PET-OMat-S (machine-learned potential) gives the (110) surface plane of AgTi2Zr3 (space group P4/mmm) (10.8 Å slab) an E_surf of 1.39 J m⁻².

r2SCAN+rVV10+SOC predicts that the (10-10) surface plane of AgIn3Pt2Y3 (space group P-62m) (13.3 Å slab) has an E_surf of 1.65 J m⁻².

r2SCAN+SOC gives the (100) surface plane of CdFrP (space group P4/nmm) (15.7 Å slab) (remark: doubtful: it includes the strain energy of another functional's geometry) an E_surf of 0.41 J m⁻².

HSE06 predicts that the (101) surface of Hf4CuZn (space group P4/mcc) (7.9 Å film) (remark: doubtful: it includes the strain energy of another functional's geometry) has an E_surf of 1.80 J m⁻².

vdW-DF-cx gives the (110) surface plane of AuPd2Sn4 (space group C2/m) (11.2 Å slab) (remark: doubtful: it includes the strain energy of another functional's geometry) an E_surf of 0.91 J m⁻².

N12 predicts that the (110) surface plane of InIr4Y5 (space group P4/mmm) (4.7 Å slab) (remark: doubtful: it includes the strain energy of another functional's geometry) has an E_surf of 1.22 J m⁻².

r²SCAN gives the (100) surface plane of IrSrTi (space group P4/nmm) (6.4 Å slab) an E_surf of 1.24 J m⁻².

PBEsol predicts that the (001) surface plane of beta-O2Pt (space group Pnnm) (6.3 Å slab) has an E_surf of 2.41 J m⁻².

LDA gives the (10-10) surface plane of Ga3Ge2Sc3Zn (space group P-62m) (11.8 Å slab) (remark: doubtful: it includes the strain energy of another functional's geometry) an E_surf of 1.21 J m⁻².

HSE12 predicts that the (110) surface of BaCd2 (space group Imma) (11.0 Å film) (remark: doubtful: it includes the strain energy of another functional's geometry) has an E_surf of 0.58 J m⁻².

BLYP gives the (110) surface plane of InPdPtSc (space group F-43m) (4.6 Å slab) (remark: doubtful: it includes the strain energy of another functional's geometry) an E_surf of 0.71 J m⁻².

HSE06 predicts that the (110) surface plane of SSc2 (space group P4/nmm) (10.2 Å slab) (remark: doubtful: it includes the strain energy of another functional's geometry) has an E_surf of 0.86 J m⁻².

PBEsol gives the (11-20) surface plane of AlN2Ta (space group P3m1) (4.7 Å slab) an E_surf of 1.65 J m⁻².

MACE-MPA-0 (machine-learned potential) predicts that the (10-10) surface of Cu2SnBi (space group P-3m1) (11.0 Å film) has an E_surf of 0.52 J m⁻².

r²SCAN predicts that the (110) surface plane of CrTe4Ti2 (space group C2/m) (10.8 Å slab) (remark: doubtful: it includes the strain energy of another functional's geometry) has an E_surf of 0.44 J m⁻².

LDA gives the (110) surface of MgScCuZn (space group F-43m) (9.0 Å film) (remark: doubtful: it includes the strain energy of another functional's geometry) an E_surf of 1.40 J m⁻².

PET-OMat-S (machine-learned potential) predicts that the (111) surface plane of L12 Co3V (6.0 Å slab) has an E_surf of 2.53 J m⁻².

rev-vdW-DF2 gives the (100) surface plane of AsTe3Y4 (space group I4/mmm) (9.0 Å slab) (remark: doubtful: it includes the strain energy of another functional's geometry) an E_surf of 0.60 J m⁻².

PBEsol predicts that the (110) surface plane of MgNi4Sc5 (space group P4/mmm) (8.9 Å slab) has an E_surf of 1.34 J m⁻².

HSE12 gives the (010) surface plane of AlCoTi (space group Cmcm) (10.4 Å slab) (remark: doubtful: it includes the strain energy of another functional's geometry) an E_surf of 1.81 J m⁻².

HSE06 gives the (100) surface of YNiCuSi2 (space group I-4m2) (5.9 Å film) (remark: doubtful: it includes the strain energy of another functional's geometry) an E_surf of 1.90 J m⁻².

HSE06 gives the (110) surface plane of AgAl5Co4 (space group P4/mmm) (6.0 Å slab) (remark: doubtful: it includes the strain energy of another functional's geometry) an E_surf of 2.19 J m⁻².

PBEsol gives the (100) surface plane of HfSiTa (space group P4/nmm) (9.5 Å slab) an E_surf of 2.68 J m⁻².

PBEsol gives the (010) surface plane of HgIn4Se3 (space group Pmn21) (8.0 Å slab) an E_surf of 0.27 J m⁻².